crystal & space group & method & result \\
\hline
Li4Sr4Sb3As & Pm & r2SCAN & shear modulus 27 GPa; Young's modulus E 66 GPa \\
CrAlLa2O6 & R-3, no. 148 & r2SCAN+U & crystallographic density D_x 6.62 g/cm3; E_compound − E_competing phases 5 meV atom⁻¹ \\
Ga2CaAs2 & R-3m, no. 166 & r2SCAN+rVV10 & K_0 64 GPa \\
Al2Mg4CaLi2N6 & P-1, no. 2 & r2SCAN & shear modulus 78 GPa; Young's modulus E 186 GPa \\
BeWH4CO4 & F-43m, no. 216 & r2SCAN+rVV10 & crystallographic density D_x 3.76 g/cm3; E_compound − E_competing phases 46 meV atom⁻¹; cohesive energy E_c 5.17 eV/atom \\
LaCa3Sb3 & R-3, no. 148 & r2SCAN+rVV10 & cell volume per atom 35.2 A^3/atom \\
AgTlF2 & R-3m, no. 166 & r2SCAN & K_0 49 GPa \\
Li3Al2SbTe2Br2 & I-4m2 & a fit to the RPA's screening (on r2SCAN's bands) & reciprocal screening length 1.11 Å⁻¹ \\
NaGa6Al2TaN10 & R3m & r2SCAN & crystallographic density D_x 5.98 g/cm3; E_compound − E_competing phases 32 meV atom⁻¹; cohesive energy E_c 4.97 eV/atom \\
BiY3O7 & Pnma, no. 62 & r2SCAN & cell volume per atom 13.8 A^3/atom \\
Ba2Sr2O7 & Pmma, no. 51 & r2SCAN+rVV10 & cell volume per atom 15.8 A^3/atom \\
Po4O16SeTe3 & P1, no. 1 & r2SCAN+rVV10 & K_0 61 GPa \\